Computed values

isolated slab with 6 metal-atom layers built from bulk non-polar Pbcn HfO2 in the (001) orientation, clean slab, indexed to a 4.9 × 5.7 × 5.2 Å bulk cell
functional: r²SCAN+rVV10
remark: not checked against measurements
spacing between cation layers 1 and 2 (counted from the surface, mean of both faces): 2.560 Å
spacing between cation layers 2 and 3 (counted from the surface, mean of both faces): 2.629 Å
spacing between cation layers 3 and 4 (counted from the surface, mean of both faces): 2.581 Å

a free-standing (100) film of 6 cation layers cut from polar orthorhombic (Pca21) ZrO2, polar axis c, with 2 HCl taken up on each face per 26 Å² cell
functional: r²SCAN+rVV10
remark: not checked against measurements
spacing between cation layers 1 and 2 (counted from the surface, mean of both faces): 2.659 Å
spacing between cation layers 2 and 3 (counted from the surface, mean of both faces): 2.644 Å
spacing between cation layers 3 and 4 (counted from the surface, mean of both faces): 2.642 Å